Calculated properties

Task: estimate the r2SCAN result for Al4N3P (Pm, monoclinic).
Answer: CBM effective mass 0.27 mₑ

Task: estimate the LDA result for Cd2Zn3S2Se3 (Imm2, orthorhombic).
Answer: CBM effective mass 0.08 mₑ

Q: What does r2SCAN give for SrBaNI (P-3m1)?
A: The CBM effective mass is 0.87 mₑ.

Task: estimate the rev-vdW-DF2 result for MgLi2SnTe4 (I-4) (remark: doubtful).
Answer: CBM effective mass 0.42 mₑ

Q: What does AM05 give for CsKAuBi (Ama2, orthorhombic)?
A: The CBM effective mass is 0.22 mₑ.

Q: What does mBEEF give for GaTaO4 (F-43m, cubic)?
A: The CBM effective mass is 0.74 mₑ.

Task: estimate the PBEsol+SOC result for AgMnAlTe3 (Cm) (remark: not the ground state; doubtful: the gap is so narrow that the bands may be inverted).
Answer: CBM effective mass 0.82 mₑ

Task: estimate the WC result for GaAlBAs3 (P3m1) (remark: doubtful: the gap is so narrow that the bands may be inverted).
Answer: CBM effective mass 0.09 mₑ

Q: What does vdW-DF3-opt2 give for MgBeZn2O4 (I-42m)?
A: The CBM effective mass is 0.29 mₑ.

Task: estimate the HSE06 result for MgHg2Cd3S3Te3 (P31m, trigonal).
Answer: CBM effective mass 0.13 mₑ

Q: What does optB88-vdW give for SbNTe (P2_1/c, monoclinic) (remark: doubtful: the cell isn't fully relaxed)?
A: The CBM effective mass is 0.74 mₑ.

Task: estimate the MS-PBEl result for LiAlS2O8 (C2/m, monoclinic) (remark: doubtful: it relaxed to a cell whose proportions differ from the given one's by over 8%).
Answer: CBM effective mass 0.58 mₑ

Q: What does TASK give for LiYSSe (R3m)?
A: The CBM effective mass is 0.48 mₑ.

Q: What does HSE06 give for YGa2AlAs4 (I-42m, tetragonal)?
A: The CBM effective mass is 0.13 mₑ.

Task: estimate the PBEsol result for BeZnCd4Te6 (Cm).
Answer: CBM effective mass 0.09 mₑ

Q: What does HSE06 give for KCsLiVTe4 (I-4)?
A: The CBM effective mass is 1.53 mₑ.

Q: What does r2SCAN give for ScSb3S6 (R-3, rhombohedral)?
A: The CBM effective mass is 0.89 mₑ.

Task: estimate the r2SCAN+D3(BJ)-ATM result for Rb2PdCdHgCl8 (Cm, monoclinic) (remark: doubtful).
Answer: CBM effective mass 2.72 mₑ

Task: estimate the rVV10 result for CaNaSCl (R3m, rhombohedral).
Answer: CBM effective mass 0.37 mₑ

Q: What does PBEsol give for Al2STe2 (Imm2)?
A: The CBM effective mass is 0.38 mₑ.

Task: estimate the mBEEF result for Ca5Bi2O2 (P4/mmm, tetragonal).
Answer: CBM effective mass 0.21 mₑ

Task: estimate the LDA result for LiBaScP2 (I-4m2, tetragonal).
Answer: CBM effective mass 0.30 mₑ

Q: What does PBEsol give for KLi5F6 (C2/m, monoclinic)?
A: The CBM effective mass is 0.75 mₑ.

Q: What does rVV10 give for CdGe2I6 (C2/m)?
A: The CBM effective mass is 0.36 mₑ.

Task: estimate the r2SCAN result for Ag2LuGaSe2Te2 (C2, monoclinic).
Answer: CBM effective mass 0.22 mₑ

Q: What does BLYP give for LiTlSSe (I2_12_12_1, orthorhombic)?
A: The CBM effective mass is 0.21 mₑ.

Task: estimate the LDA+U result for MgBeZn2S4 (R3m, rhombohedral).
Answer: CBM effective mass 0.42 mₑ

Task: estimate the PBEsol+D3(BJ)-ATM result for CsVF3 (Pm-3m, cubic) (remark: doubtful).
Answer: CBM effective mass 1.54 mₑ

Task: estimate the r2SCAN+D3(BJ) result for PtNiO4 (C2/m, monoclinic).
Answer: CBM effective mass 1.11 mₑ

Q: What does PBEsol give for KSnAs (P3m1, trigonal)?
A: The CBM effective mass is 0.09 mₑ.

Task: estimate the rVV10 result for I8Br3Cl (P1) (remark: doubtful).
Answer: CBM effective mass 1.18 mₑ

Task: estimate the LDA result for Ba2AlTaO6 (Fm-3m, cubic).
Answer: CBM effective mass 0.78 mₑ